Calculated properties

Compound, Space group, System, Functional, Remark, Result
MnPt3Ni4, "P4/mmm, no. 123", "+1% biaxial strain in the (001) plane, other dimensions held", r2SCAN, not the ground state, "density of states within about 0.2 eV of the Fermi level 0.793 states/eV per atom; spin polarisation near the Fermi level -58.20 %; largest spin moment on one atom 3.821 μB; orbital moment of the most magnetic element 0.010 μB; energy relative to the unstrained cell 3.505 meV/atom; mean in-plane stress, positive in tension 4.394 GPa"
V4AgAuS8, Cm, at 1.5 GPa, r2SCAN, -, density of states within about 0.4 eV of the Fermi level 0.569 states/eV per atom
Pb4HgSeTe4, "I4/mmm, no. 139", -, SevenNet-l3i5 (machine-learned potential), -, volume 33.8 Å³/atom
NbSI2, C2, -, LDA, -, volume 29.2 Å³/atom
Sc2STe2, "R-3m, no. 166", -, TM, doubtful: it includes the strain energy of another functional's geometry, formation energy -1.45 eV/atom
C2H8ClN5O, "P-1, no. 2", -, B3PW91, -, calculated band gap 6.18 eV
Rb3AsS4, "I-43m, no. 217", -, PBEsol, -, lowest optical phonon at the zone centre (negative if imaginary) 45.02 cm⁻¹; mean electronic relative permittivity 3.791; long-wavelength refractive index (mean over directions) 1.947; birefringence (extraordinary less ordinary index) 0.000
W2MoSe3STe2, "P1, no. 1", P1 order with 46% unlike pairs, rev-vdW-DF2, -, volume 21.9 Å³/atom
Si5C3, "P-4m2, no. 115", at 3 GPa, LDA, doubtful, density of states within about 0.2 eV of the Fermi level 0.221 states/eV per atom
Zr3PtPdNiCd3, "P-62m, no. 189", -, MACE-MPA-0 (machine-learned potential), -, lowest optical phonon at the zone centre (negative if imaginary) -49.55 cm⁻¹
MgLa2CoC, "P4/mmm, no. 123", at 2 GPa, HSE06, -, volume 21.2 Å³/atom
Ir3Co4, "Immm, no. 71", -, SevenNet-0 (machine-learned potential), -, shear modulus (Hill average) 64.81 GPa; Young's modulus (Hill average) 179.7 GPa; Poisson's ratio (Hill average) 0.387; longitudinal speed of sound in a polycrystal 4.756 km/s; transverse speed of sound in a polycrystal 2.045 km/s; elastic Debye temperature 296.9 K
USb2, "P4/nmm, no. 129", "+1.5% uniaxial strain along [100], other dimensions held", PBEsol, -, net magnetic moment 0.00 μB/atom
Nb8Ni3Au, "C2/m, no. 12", -, PBEsol, -, volume 15.6 Å³/atom
C16H8F2N2Se2, "P21/c, no. 14", -, HSE06+D3(BJ), doubtful: it includes the strain energy of another functional's geometry, formation energy -0.06 eV/atom
Sr2Mg5Si3, P4mm, -, PET-MAD-S 1.6 (machine-learned potential), -, shear modulus (Hill average) 34.42 GPa; Young's modulus (Hill average) 82.17 GPa; elastic constant C11 90.86 GPa; elastic constant C12 16.05 GPa; elastic constant C13 26.02 GPa; elastic constant C33 84.53 GPa
BaMgAg2As2O8, "P-3, no. 147", -, N12, -, calculated band gap 2.14 eV
GdSH, "P4/nmm, no. 129", at 2 GPa, PBEsol, -, lattice constant a 3.751 Å; lattice constant c 6.343 Å; density 7.082 g/cm³; mean distance to the nearest neighbour 2.466 Å; shortest distance from S to its first shell of neighbours 2.770 Å; longest distance from S to its first shell of neighbours 2.855 Å
ZnCoCr3AlSe8, "R3m, no. 160", -, PBEsol, not the ground state, formation energy -0.49 eV/atom
HfSn2GeO8, "Cmmm, no. 65", -, PBEsol, -, hole mass (harmonic mean over directions) 1.641 m_e; shear modulus (Hill average) 100.6 GPa; Young's modulus (Hill average) 259.6 GPa; Poisson's ratio (Hill average) 0.291; longitudinal speed of sound in a polycrystal 6.791 km/s
InZrCu4, F-43m, -, revTPSS, -, volume 14.3 Å³/atom
MnCrB8, "P2/m, no. 10", -, HSE06, -, formation energy -0.08 eV/atom
K2NiF4-type La2NiO4, -, +2% biaxial strain in the (001) plane, r2SCAN, -, strain normal to the (001) plane -1.503 %
Sn2SeSO10, "C2, no. 5", at 6 GPa, r2SCAN, -, calculated band gap 3.17 eV
VIr2NbO8, Cmm2, -, r2SCAN, -, volume 10.8 Å³/atom
ordered Mg0.25Hg0.75S, "P-43m, no. 215", -, MACE-MPA-0 (machine-learned potential), -, formation energy -0.45 eV/atom
BaY2N2, "I4/mmm, no. 139", -, r2SCAN, -, lattice constant a 4.437 Å; lattice constant c 11.49 Å; density 5.040 g/cm³; mean distance to the nearest neighbour 2.570 Å
Pb4Hf3O10, "I4/mmm, no. 139", -, r2SCAN, -, hole mass (harmonic mean over directions) 0.634 m_e
PuRh2Si2, "I4/mmm, no. 139", +3% biaxial strain in the (100) plane, HSE06, not the ground state, density of states within about 0.2 eV of the Fermi level 0.307 states/eV per atom; spin polarisation near the Fermi level -3.56 %; largest spin moment on one atom 4.887 μB
Ti2Rh, "I4/mmm, no. 139", +3% uniaxial strain along [001], HSE06, -, volume 15.3 Å³/atom
Kr, "Fm-3m, no. 225", at 4 GPa, GLLB-SC, doubtful, hole mass (harmonic mean over directions) 1.310 m_e
WZn6, "Fm-3m, no. 225", -, PBEsol, -, density of states within about 0.2 eV of the Fermi level 0.564 states/eV per atom; shear modulus (Hill average) 55.77 GPa; Young's modulus (Hill average) 144.3 GPa; elastic constant C11 159.3 GPa; elastic constant C12 95.38 GPa; elastic constant C44 80.97 GPa